Crystal; Space group; Case; Theory; Remark; Result
rutile titanium(IV) oxide; P4₂/mnm, no. 136; Ru at the Ti position, charge +1, spin 3/2, about D2h symmetry, nucleus: Ru with 6 O at 1.92 to 1.96 Å, part of the defect and with the most spin; PBEsol on HSE06 geometries; -; Voronoi spin population of the atom 1.786 electrons
Ca2Pt2Cd; Immm; -; DFT-PBEsol; not checked against measurements; "areal ballistic conductance for transport normal to the (111) plane 0.568 ×10¹⁵ S/m²; direction-averaged specific Sharvin conductance 0.525 ×10¹⁵ S/m²"